With r²SCAN, we obtain for a Zn atom (bonded to 4 O; 3.40 Å from the defect) at interstitial H (charge +1; as a hydroxyl; nearest metals In at 2.4 Å, Zn at 2.5 Å, In at 2.6 Å, In at 2.7 Å and In at 3.0 Å) in amorphous oxide with a metal composition of In:Ga:Zn = 5:1:6 (remark: not checked against measurements; a learned potential made the glass; without the cell's charged background, about 0.2 eV higher per unit of positive charge; with the core hole its sign may differ) an initial-state Zn 1s binding-energy shift (relative to its element's mean in the defect-free film) of -0.12 eV and an initial-state Zn 1s binding-energy shift (relative to the same atom without the defect) of 0.07 eV.
With r²SCAN, we obtain for a Zn atom (bonded to 5 O; to 4 O without the defect; 3.22 Å from the defect) at an O vacancy (charge 0; the missing O was bonded to 2 Ga and 1 Zn; nearest metals Zn at 1.5 Å, Ga at 1.9 Å, Ga at 2.4 Å, Ga at 2.9 Å and Zn at 3.2 Å) in a-GaZnO (Ga:Zn = 1:2) (remark: not checked against measurements; a learned potential made the glass; includes a lasting rearrangement of the glass; with the core hole its sign may differ) an initial-state Zn 1s binding-energy shift (relative to its element's mean in the defect-free film) of -0.20 eV and an initial-state Zn 1s binding-energy shift (relative to the same atom without the defect) of -0.15 eV.